| Formula | System | Theory | Remark | Base-10 logarithm of the per-site net rate in s⁻¹ at 150 °C, assuming no competing reactions | Base-10 logarithm of the per-site net rate in s⁻¹ at 250 °C, assuming no competing reactions | Base-10 logarithm of the per-site net rate in s⁻¹ at 350 °C, assuming no competing reactions |
|---|---|---|---|---|---|---|
| a-HfO2 (6.7 OH/nm²) | reaction HfCl4 → HfCl3* + Cl* at a full inhibitor layer of 1,2-ethanedithiol (bound by ethanedithiol + OH* → C2H5S2* + H2O; 3.3 per nm²), lateral cell area 1.19 nm², under 10 Pa of gas | transition-state theory on optB88-vdW//r²SCAN+rVV10 | not checked against measurements; one patch of a glass that a learned potential made; the product can fall back, so it assumes a further step that takes 1 s; with estimated vibrations | -7.8 | -8.6 | -9.4 |
| amorphous SiO2 with 4.1 OH per nm² | reaction Ru(tmm)(CO)3 → Ru(tmm)(CO)2* + CO (Ru(tmm)(CO)3 = tricarbonyl(trimethylenemethane)ruthenium) at a full inhibitor layer of phenylphosphonic acid (bound by PhPO3H2 + OH* → PC6H6O3* + H2O; 3.4 per nm²), 1.45 nm² cell, gas at 10 Pa | transition-state theory on rev-vdW-DF2//r²SCAN+rVV10 | not checked against measurements; from a constrained structure, not a true saddle; one patch of a glass that a learned potential made; the final products' energy is unknown; the slab has a lower form; with estimated vibrations | -74.5 | -60.6 | -51.1 |